## rhombohedral LaCdON [R-3m]
DD-r2SCANH with spin-orbit coupling results
calculated bandgap energy: 2.0 eV

## monoclinic thorium diphosphate (ThP2O7) [P2_1]
r²SCAN results
density: 3.89 g cm⁻³
energy relative to the most stable decomposition products: 12 meV/atom
cohesive energy: 6.23 eV/atom
measured: ThP2O7 (α, cubic, Pa-3): density = 4.06 g/cm³ (powder)

## cubic LiBaBO3 [P2_13]
r²SCAN results
weighted surface energy of the Wulff shape: 0.54 J m⁻²
relative area of the most exposed facet family in the Wulff construction: 64 %
ECS flatness: 1
elongation ratio of the Wulff shape: 1
particle sphericity from the Wulff construction: 0.90
formation energy at a particle size of 5 nm: -2.708 eV/atom

## orthorhombic Cu2ReCl6 [Pnn2]
r2SCAN+rVV10 results
bulk modulus K: 28 GPa